Task: estimate the PBEsol result for Bi_Te (next to 2 Mo and 1 Re) in MoReS2Te2 in Imm2 (25% Bi-doped) (remark: doubtful: the average over energy may be far from the value at the Fermi level itself, and can even change the other way).
Answer: density of states within about 0.4 eV of the Fermi level 0.324 states/eV per atom

Q: What does PBE give for Li3Pb in Fm-3m?
A: The density of states within about 0.4 eV of the Fermi level is 0.331 states/eV per atom.

Q: What does PBEsol give for a neutral C interstitial in NbZrCN in P4/mmm (32-atom cell)?
A: The density of states within about 0.4 eV of the Fermi level is 0.334 states/eV per atom.

Task: estimate the LDA result for YSc3In2P2N4 in C2/m.
Answer: density of states within about 0.4 eV of the Fermi level 0.159 states/eV per atom

Task: estimate the r²SCAN result for In_W (site 2 of 2) in WN in P63/mmc (substitution level 1/16).
Answer: density of states within about 0.4 eV of the Fermi level 0.292 states/eV per atom

Q: What does revTPSS give for Cd_Al in GaAlNAs in P3m1 (-1% biaxial strain in the (0001) plane (indexed on the ordered cell), 1 in 9)?
A: The density of states within about 0.4 eV of the Fermi level is 0.164 states/eV per atom.

Task: estimate the PBE result for a neutral C interstitial in Nb5Te4 in I4/m (27-atom cell).
Answer: density of states within about 0.4 eV of the Fermi level 0.604 states/eV per atom

Q: What does revTPSS give for Au_Ni in Fe3Co2Ni in P4/mmm (substitution level 1/4)?
A: The density of states within about 0.4 eV of the Fermi level is 0.791 states/eV per atom, the spin polarisation near the Fermi level is -56.89 % and the largest spin moment on one atom is 2.798 μB.